Simulation summary

O-decorated Σ5 (210)[001] symmetric tilt GB in face-centred cubic Al (1.12 solute atoms per nm²) was studied in DFT-PBEsol (remark: the same calculation in r2SCAN missed its lab check), where its ΔE_seg of the lowest-energy segregation site vs. the most stable bulk Al site (negative = favourable) equals -0.12 eV.